DFT results

r2SCAN meta-GGA predicts that YAg6Al6 [Immm] has an ε″ (interband, 3 eV) of 14 and an ε″ (interband, 5 eV) of 4.8.
r2SCAN meta-GGA predicts that BaPdPtGa2 [P4/nmm] has an ε″ (interband, 0.5 eV) of 62, an ε″ (interband, 0.75 eV) of 46, an ε″ (interband, 1 eV) of 35, an ε″ (interband, 1.25 eV) of 26, an ε″ (interband, 1.5 eV) of 22 and an ε″ (interband, 2 eV) of 13.